Simulation summary

According to DFT (PBEsol), Cu substituting for Ni in NiTiO3 (space group R3c) (1 in 8) (remark: not the ground state) has a net spin magnetization integrated over the cell of 13 μ_B and a max. atomic spin moment ms of 1.483 μ_B.
According to MS-B86bl, Ir2YO6 (space group No. 162) (remark: not the ground state; doubtful: it includes the strain energy of another functional's geometry) has a ΔEf of -1.30 eV atom⁻¹.
At the r2SCAN meta-GGA level, AgTl4RbO2S (space group No. 123) (remark: doubtful: the cell and its end members may not have kept one structure) shows an excess enthalpy over a mechanical mixture of P4/mmm Rb5AgO2S and P4/mmm Tl5AgO2S of -6.343 meV atom⁻¹.
At the HSE06 hybrid DFT level, V2NbHfC4 (space group No. 160) shows a ΔEf of -0.64 eV atom⁻¹.
At the r2SCAN meta-GGA level, Ag5Pt (space group No. 187) (remark: doubtful) shows a density of states within about 0.4 eV of the Fermi energy of 0.330 states/eV per atom.
According to GAM, a (110) film of FeSi2 (about 8 Å thick) has a computed band-gap energy of 0.00 eV.
According to rVV10, WTa2S5Se (space group No. 8) has a density of states within about 0.4 eV of the Fermi energy of 0.577 states/eV per atom.
At the HISS level, a thin (11-20)-oriented layer of V2TiC2 (thickness: approx. 7 Å, indexing: ordered cell) shows a density of states within about 0.2 eV of the Fermi energy of 0.298 states/eV per atom.
At the DFT (PBEsol) level, a (100)-oriented NaPSe3 surface (space group No. 2) (slab thickness = 11.8 Å) shows a CBM depth below vacuum of 4.26 eV.
At the PET-OMAD-S+D3(BJ) (machine-learned potential) level, GaIn2P2As (space group No. 8) shows an incompressibility of 69 GPa.
According to HSE12, N substituting for C (next to 3 Ge and 1 Si) in Ge3SiC (space group Cm) (1 in 6) has a density of states within about 0.4 eV of the Fermi energy of 0.077 states/eV per atom.
According to BLYP, Sn2Sc3Zr3 (space group No. 69) has a ΔEf of -0.29 eV atom⁻¹.
According to r2SCAN+D3(BJ), a sheet of SiSe2 (space group P-4m2) (1 layer) has an electron band mass of 0.24 m_e.
According to MS-B86bl, a (10-10)-oriented Al3AuRh2Zr3 surface (space group No. 189) (slab thickness = 18.8 Å) has a density of states within about 0.2 eV of the Fermi energy of 0.538 states/eV per atom.
At the vdW-DF3-opt2 level, a (0001)-oriented In2Hf6N surface (space group No. 164) (slab thickness = 10.2 Å) shows a density of states within about 0.2 eV of the Fermi energy of 1.300 states/eV per atom.
According to HSE06 hybrid DFT, the (010) surface of Sr2Ir2CuSi3 (space group Amm2) (10.5 Å film) has a computed band-gap energy of 0.00 eV.